First-principles data

ordered Ga0.75Al0.25P in P-43m, No. 215, Al-site Pt (Pt_Al), alloy with an ordered atomic arrangement; r2SCAN with HSE06 band edges (remark: a lower state may be missing; a charge may not be stable); zero-phonon line (ZPL) for electron capture at q = 0: 1.30 eV; reorganisation energy λ for electron capture by a centre of charge 0: 0.19 eV; mean energy of the phonons coupled to electron capture by a center of charge 0: 28 meV; lower-bound Huang-Rhys factor for capture of an electron by the defect with charge 0: 7.0; classical CC-diagram barrier to nonradiative electron trapping by a defect of charge 0: 1.58 eV; photoluminescence linewidth at 300 K for recombination of a conduction-band electron with the defect in charge state 0: 0.25 eV
a shorted capacitor of tetragonal (P4mm) PbTiO3 (001) between RuO2-ended SrRuO3(001) electrodes, 17 cation planes thick, ending in PbO, cubic perovskite SrRuO3 strained to fit the film, abrupt single-domain model, with Ca in place of all the outermost cations at its top interface, at the bottom electrode; PBEsol on r2SCAN+rVV10 geometries (remark: the same calculation in r2SCAN+rVV10 missed its lab check; sensitive to spin; a band edge is near the Fermi level in r2SCAN+rVV10, so carriers may spill into the film; includes any change in the interface's bonding); n-type Schottky barrier for P away from the electrode relative to P toward it: 1.06 eV
clean m-HfO2(-111), Sn atom (in C6H18N3Sn; bonded to 3 N, and to 2 O of the surface) of the adsorbed product of the step Sn(NMe2)4 → Sn(NMe2)3* + NMe2*, surface coverage 0.76 nm⁻²; r2SCAN ΔSCF on r2SCAN+rVV10 geometries (remark: its lab check passed, but had no case like this; its calibration, in a metal, may not carry over; the product may have lower forms); BE(Sn 3d5/2) relative to E_vac of the surface prior to adsorption (single-line experimental calibration): 492.10 eV
amorphous Si40C44H60 (SiC:H, [H] = 42 at.%), reaction Si-C + H2S → Si-SH + H-C of one molecule with one Si-C bond, at one 1.9 Å bond picked for a low transition state, with the attacked Si bonded to 4 C, and the leaving C to 4 Si at angles of 84°, 104° and 136° to the bond, in the product; r2SCAN+rVV10 (remark: the glass is a bond-switching model); attacked-Si Bader charge: 2.69 e; Bader charge of the leaving carbon: -2.08 e; Bader charge of the sulfur from the molecule: -0.57 e; Bader charge of the transferred hydrogen: -0.01 e
threefold-coordinated Ga atom with one dangling bond and three N neighbours, near the interface between SiO2 and the polar faces of Al0.25Ga0.75N, 0.6 Å into the Al0.25Ga0.75N from interface 1, the metal face, (0001), of Al0.25Ga0.75N against SiO2, total charge 0, reaction: Ga• + H2O → Ga-OH + H; RPBE (remark: one path at one site in one model; the released atom ends up bonded, not free; more than one step, with one saddle converged; the products have a lower arrangement; not checked against measurements); activation energy for the reverse reaction, Ea,r: 0.04 eV
Si, defect pair of a substitutional Bi dopant and the Si self-interstitial (Bi_Si–Si_i), charge 0, spin 1/2, about Cs symmetry, nucleus: Si with 3 Si at 2.29 to 2.34 Å and 1 Bi at 2.53 Å, part of the defect, 2.53 Å from the atom with the most spin; DD-PBE0 on HSE06 geometries; spin-up minus spin-down electron count in the atom's Voronoi cell: 0.007 electrons
4H-SiC, defect pair of Si-site Be and Si-site Be (Be_Si–Be_Si), lowest-energy configuration for each charge state; HSEsol (remark: the pair may not be bound; not checked against measurements); P_min (q = -2, EF at VBM), lowest principal value of the elastic dipole tensor Pij (P > 0 for expansion): -11.1 eV; intermediate principal double-force moment of the defect (elastic dipole, positive = expansive), charge -2, Fermi level at the top of the valence band: -0.2 eV; largest principal value of the elastic dipole tensor in charge state -2 with the Fermi level at the VBM (positive for lattice expansion): 7.8 eV
clean Si(001)-2×1, strained by −3.0% in its plane, reaction In (second layer) + Si (top layer) → In (top layer) + Si (second layer) (direct exchange between the top two layers; the two bonded atoms swap places directly, with no adatom or vacancy to help), 2.22 nm² cell; transition-state theory on r2SCAN+rVV10 (remark: not checked against measurements; the surface rearranged as it relaxed); log10 k (s⁻¹) for barrier crossing starting from an intermediate, 400 °C: 8.3; log10 k (s⁻¹) for barrier crossing starting from an intermediate, 600 °C: 9.5; log10 k (s⁻¹) for barrier crossing starting from an intermediate, 800 °C: 10.2; log10 k (s⁻¹) for barrier crossing starting from an intermediate, 1000 °C: 10.7
Mo(100) covered with a layer of atomic H, 15.1 H atoms per nm²; r2SCAN+rVV10 on rescaled rev-vdW-DF2 geometries (remark: the same calculation in rev-vdW-DF2 missed its lab check on pure metals); mean adsorption energy per adsorbed H atom w.r.t. ½ H2 in the gas phase, negative if exothermic: -0.69 eV
cubic Y2O3, O-site Cl (Cl_O), charge -1, spin 1, about C1 symmetry, nucleus: Y with 6 O at 2.23 to 2.38 Å, 3.47 Å from the atom with the most spin; DD-PBE0 on HSE06 geometries; spin-up minus spin-down electron count in the atom's Voronoi cell: 0.116 electrons
tetragonal SrTiO3, Ti-site Os (Os_Ti), charge +3, spin 1/2, about C1 symmetry, nucleus: O with 1 Os at 1.87 Å, 1 Ti at 2.16 Å and 2 Sr at 2.81 to 2.82 Å, 1.87 Å from the atom with the most spin, mean of 2 alike; r2SCAN on HSE06 geometries (remark: some of the distortion may be the host's own; in a test radical the isotropic part was over 25% off the all-electron value); isotropic hyperfine interaction with the oxygen-17 nucleus: -11.3 MHz; A_dip(¹⁷O) (A∥ = A_iso + 2A_dip): -16.2 MHz
gas-phase PH3 activation by RhCl3 through oxidative addition to yield RhH(PH2)Cl3; ωB97X-D3(BJ) (remark: a ground state's spin is unsure; spin-contaminated); ΔS‡(298 K, 1 bar) relative to separated reactants on the singlet surface: -147.5 J/(mol K); vibrational zero-point component of Δ‡H on the singlet PES referenced to the separated reactants: 2.9 kJ mol⁻¹